DFT results

h-MgO (P6₃/mmc)
functional: PBE+D3(BJ)
energy relative to the rock-salt phase: 82.08 meV atom⁻¹

ordered Hf₀.₂₅Zr₀.₇₅Se₂ (P1)
functional: AM05
average volume per atom: 22.7 Å³/atom

W
functional: SCAN
second-order elastic constant C44: 139.4 GPa
Poisson's ratio (Hill): 0.302
polycrystalline longitudinal elastic wave velocity vl: 5.280 km s⁻¹
speed of sound (shear waves, polycrystal): 2.810 km s⁻¹
elastic-constant Debye temperature TD: 375.2 K
expt.: C44 151 GPa (bcc, single crystal, 298 K), Poisson's ratio 0.28 (wire), longitudinal speed of sound 5180 m/s, or 5.18 km/s (298 K, annealed), transverse speed of sound 2.88 km/s, Debye temperature 315 K (bcc, calorimetric)

In₆Sb₅Bi (P4̄m2)
functional: PET-OMAD-S (machine-learned potential)
G_VRH: 21.40 GPa
polycrystalline Young's modulus (Hill): 55.31 GPa
second-order elastic constant C11: 77.59 GPa
second-order elastic constant C12: 21.98 GPa
second-order elastic constant C13: 34.83 GPa
second-order elastic constant C33: 60.70 GPa

IrNi₃GeSi₃ (Pm)
functional: optB88-vdW
electronic DOS in a window of about ±0.2 eV centered on the Fermi energy: 0.292 states/eV per atom

ordered Si₀.₃₇₅Ge₀.₆₂₅ (Pmm2), (100)-plane biaxial strain: +1.5%, cell clamped out of plane
functional: r2SCAN
calculated electronic band gap: 0.35 eV

Cu₂Al₃ (P3̄m1), +1.6% isotropic strain within the (0001) plane
functional: r2SCAN
remark: without LO-TO splitting
highest optical phonon frequency at Γ: 360 cm⁻¹

CuCo₅Se₈ (F4̄3m), at the lattice parameters of CuCo₅S₈
functional: PBEsol
electronic DOS in a window of about ±0.4 eV centered on the Fermi energy: 0.392 states/eV per atom

CrI₂ (P2₁), (010)-plane biaxial strain: +4.5%, cell clamped out of plane
functional: SCAN
magnetization M: 0.00 μB/atom

TaNb3S8 (P2/m), +1.5% biaxial strain in the (001) plane
functional: PBEsol
electronic DOS in a window of about ±0.4 eV centered on the Fermi energy: 0.565 states/eV per atom
total energy per atom referenced to zero strain: 4.528 meV atom⁻¹
average in-plane stress (tensile positive): 2.559 GPa

SnSb (P4/mmm), +0.75% uniaxial deformation along [110]
functional: PBEsol
electronic DOS in a window of about ±0.2 eV centered on the Fermi energy: 0.569 states/eV per atom

TiVSi₂ (R3̄m)
functional: PBEsol
formation energy: -0.27 eV atom⁻¹

MnNi₃GaSi (Pmma)
functional: PBE
unit-cell edge length a: 5.062 Å
unit cell dimension b: 4.014 Å
unit-cell parameter c: 6.941 Å

Sb₃InSe₂Te₄, 2D sheet, uniaxially strained in-plane by +1.5%, normal to a shortest lattice vector
functional: PBE
remark: doubtful
ionisation energy: 4.97 eV

Ga₂AlPAs₂ (I4̄m2), +3% isotropic strain within the (001) plane
functional: PBE
total energy per atom referenced to zero strain: 13.34 meV atom⁻¹
average in-plane stress (tensile positive): 3.098 GPa

LaPd₅ (P6/mmm)
functional: PBE
remark: doubtful: it includes the strain energy of another functional's geometry
formation energy: -0.55 eV atom⁻¹